Q: What does HSE06 give for Bi1 La1 S3 in Pnma?
A: The calculated electronic band gap is 2.21 eV.

Task: estimate the r²SCAN, of the electrons alone, at long wavelengths result for Br1 Cl3 Ga1 Na1 in Cm.
Answer: linear birefringence 0.046 and index of refraction (n) 1.661

Q: What does HSE06, of the electrons alone, at long wavelengths give for C1 F1 N2 Sc1 in Amm2?
A: The linear birefringence is 0.763 and the index of refraction (n) is 1.935.

Q: What does r²SCAN+rVV10 with independent particles and HSE06's gap, where absorption reaches 1 per μm give for Li4CaSn4Te7 in P21/m?
A: The optical absorption edge taken at α = 1 μm⁻¹ is 1.01 eV.

Task: estimate the r2SCAN result for P2 S6 Sn1 Tl2 in P-3.
Answer: m_e* 0.42 m0

Q: What does r2SCAN give for CaAl2C2 in P-3m1?
A: The m_e* is 0.40 m0.

Task: estimate the r²SCAN, for the best-conducting or the mean polarisation result for Ba3 Cd1 In2 in P-3m1.
Answer: energy of the first plasmon for the polarisation of highest conductivity or averaged over polarisations 8.80 eV

Task: estimate the r2SCAN result for Ba2MoO5 in Pna21.
Answer: magnetic moment per atom 0.00 μ_B/atom

Task: estimate the r2SCAN result for Mg2 Na1 Pd1 Pt2 in P4/mmm.
Answer: line resistivity at 8 nm linewidth and 300 K (square cross-section, r2SCAN) 12.7 μΩ cm

Q: What does r²SCAN+rVV10 give for Mg2 Sb2 Sr1 in P-3m1?
A: The m_e* is 0.33 m0.

Task: estimate the r2SCAN result for Cd1 Ge1 Li2 Se4 in Pmn2_1.
Answer: magnetic moment per atom 0.00 μ_B/atom

Q: What does HSE06 give for tetragonal AgTmTe2 (remark: 4f levels left out)?
A: The calculated electronic band gap is 1.39 eV.